Simulation summary

Task: estimate the r²SCAN+U+rVV10 result for W₁₇O₄₇ (P2/m).
Answer: formation energy -2.2 eV per atom

Task: estimate the GGA-PBEsol result for La₈Zn₇C₈Sb (Cm).
Answer: formation energy -0.3 eV per atom

Task: estimate the r²SCAN result for BiZn₂VO₆ (Pnma).
Answer: formation energy -1.9 eV per atom

Task: estimate the r²SCAN+rVV10 result for MoAs₂O₆ (Fmm2).
Answer: formation energy -1.6 eV per atom

Q: What does r²SCAN+U+rVV10 give for MgMnTi₂O₆ (R3)?
A: The formation energy is -3.0 eV per atom.

Task: estimate the GGA-PBEsol result for tetragonal WSi2 (I4/mmm).
Answer: formation energy -0.4 eV per atom
Experimentally, WSi2 (I4/mmm) has a formation enthalpy of -92 kJ/mol (MoSi2-type, C11b, 298 K).

Q: What does GGA-PBEsol give for tetragonal CdP₂?
A: The formation energy is -0.1 eV per atom.

Q: What does HSE06+D3 give for CuAuInGaSe₄ (I4̄)?
A: The formation energy is -0.5 eV per atom.

Task: estimate the r²SCAN result for PdCu₃Ga₈ (P4/mmm).
Answer: formation energy -0.2 eV per atom

Task: estimate the r²SCAN result for W₅Re (Cmmm).
Answer: formation energy 0.0 eV per atom

Task: estimate the r²SCAN result for NbMo2Re (Immm).
Answer: formation energy -0.1 eV per atom

Task: estimate the r²SCAN result for Ni2Pt5Si (Pbam).
Answer: formation energy -0.3 eV per atom

Task: estimate the r²SCAN+rVV10 result for La₄Ge₃ (I4̄3d).
Answer: formation energy -1.0 eV per atom

Q: What does r²SCAN0 give for Bi₁₁GaF₃₆ (C2) (spin-unpolarized)?
A: The formation energy is -2.6 eV per atom.

Q: What does r²SCAN give for ThFe₂Si₂ (I4/mmm) (spin-unpolarized)?
A: The formation energy is -0.5 eV per atom.

Task: estimate the r²SCAN+rVV10 result for NbSeF₉ (R3).
Answer: formation energy -2.7 eV per atom